Crystal, Symmetry, Functional, Remark, Pugh's ductility index (B/G), Longitudinal speed of sound [km s⁻¹], Transverse sound velocity [km s⁻¹], Debye sound velocity v_D [km s⁻¹], Debye characteristic temperature [K], Theoretical minimum κ_L [W/(m·K)]
Pt8Mg2As, P4/mmm, DFT (r2SCAN), "metallic, and in good metals electrons carry most of the heat", 2.63, 4.33, 2.18, 2.44, 290, 0.77
Zn3Ni2, R-3m, DFT (r2SCAN), "metallic, and in good metals electrons carry most of the heat", 2.80, 5.06, 2.49, 2.79, 363, 1.1
Sr2S2O7, Cm, DFT (r2SCAN), -, 2.10, 4.18, 2.25, 2.51, 304, 0.79
MnYF7, P2_1/c, r2SCAN+U, -, 1.58, 5.40, 3.17, 3.51, 444, 1.2
Ni2BiO4, Fd-3m, r2SCAN+U, "metallic, and in good metals electrons carry most of the heat", 5.17, 5.10, 2.00, 2.27, 294, 0.96
CaRhPtSi2, I-4m2, DFT (r2SCAN), "metallic, and in good metals electrons carry most of the heat", 1.89, 5.43, 3.02, 3.36, 391, 0.97
PdKF3, Pm-3m, DFT (r2SCAN), -, 2.86, 5.06, 2.47, 2.77, 331, 0.89
C2H7Cl2MnNO2, C2/c, r2SCAN+U+rVV10, -, 2.77, 4.29, 2.12, 2.38, 317, 0.95
VSiF6, R-3, r2SCAN+U, -, 0.94, 4.84, 3.21, 3.51, 463, 1.2
UNa2TeO7, Ama2, DFT (r2SCAN), -, 1.75, 5.05, 2.88, 3.20, 400, 1.1
Mg2Ta2Ir3, R-3m, DFT (r2SCAN), "metallic, and in good metals electrons carry most of the heat", 2.10, 4.35, 2.35, 2.62, 300, 0.74
WCuAl2, Cmmm, DFT (r2SCAN), "metallic, and in good metals electrons carry most of the heat", 2.35, 5.52, 2.88, 3.22, 394, 1.1
ordered Ti3In0.25Ga0.75, Pmmm, DFT (r2SCAN), "metallic, and in good metals electrons carry most of the heat", 1.74, 5.99, 3.42, 3.80, 442, 1.1
ZnSc2B2, Cmmm, DFT (r2SCAN), "metallic, and in good metals electrons carry most of the heat", 1.26, 7.47, 4.64, 5.11, 641, 1.7
AlGa6Mg, P4/mmm, DFT (r2SCAN), "metallic, and in good metals electrons carry most of the heat", 6.69, 3.62, 1.28, 1.45, 167, 0.51
NiPt2F8, C2/m, r2SCAN+U, -, 2.69, 3.62, 1.80, 2.02, 258, 0.74